At the r2SCAN+rVV10 level, the 2H polytype of WSe2 (P63/mmc) with vanadium replacing 12.5% of the tungsten (2.0×10²¹ dopant atoms per cm³) (bulk layered crystal, charge-neutral dopants in a periodic supercell, lattice of the undoped host from r2SCAN+rVV10, local symmetry -6m2) (remark: not checked against measurements) shows a mean nearest-neighbor distance of V of 2.486 Å, a displacement of V from the lattice site of 0.00 Å, a magnetic moment per dopant of 0.64 μB and a mean nearest-neighbor distance of the replaced atom in the undoped host of 2.533 Å.